crystal; case; method; remark; initial-state Zn 1s binding-energy shift (relative to its element's mean in the defect-free film) [eV]; initial-state Zn 1s binding-energy shift (relative to the same atom without the defect) [eV]
low-density a-InGaZnO4 (ρ = 4.75 g/cm³); "Zn atom (bonded to 4 O; 3.31 Å from the defect) at interstitial H (charge -1; as H on metal; nearest metals Ga at 1.6 Å, In at 2.3 Å, Zn at 2.7 Å, Ga at 3.0 Å and Ga at 3.0 Å)"; r2SCAN meta-GGA; "not checked against measurements; a learned potential made the glass; usually not the lowest form at this charge; includes a lasting rearrangement of the glass; without the cell's charged background, about 0.2 eV higher per unit of positive charge; with the core hole its sign may differ"; -0.33; -0.68